Calculated properties

- methylated amorphous SiO2 (a model of SiOCH), with 2.8 Si-CH3 and 1.4 OH per nm², reaction O-[C3H9Si]* + SiH(NMe2)3 → O-SiH(NMe2)2* + [C3H9Si]NMe2 (SiH(NMe2)3 = tris(dimethylamino)silane) at a full inhibitor layer of (dimethylamino)trimethylsilane (bound by SiMe3(NMe2) + H* → SiC3H9* + C2H7N; 0.7 per nm²), 1.45 nm² cell, gas at 10 Pa: transition-state theory on r²SCAN+rVV10 (remark: not checked against measurements; from a constrained structure, not a true saddle; one patch of a glass that a learned potential made; the slab may have a lower form; with estimated vibrations) lg(r_net / s⁻¹) per site, competing pathways excluded, T = 150 °C -17.7, lg(r_net / s⁻¹) per site, competing pathways excluded, T = 250 °C -14.9, lg(r_net / s⁻¹) per site, competing pathways excluded, T = 350 °C -13.1